strontium-doped ZrO₂ in the polar Pca2_1 phase, Sr on 3.12% of cation sites with compensating V_O on 1.56% of O sites, clamped to the polar phase's (111) plane at +1% biaxial strain, in its own lowest orientation, one quasi-random Zr31SrO63 cell by DFT (LDA) (remark: not checked against measurements) => computed Eg (counting any defect levels) 3.48 eV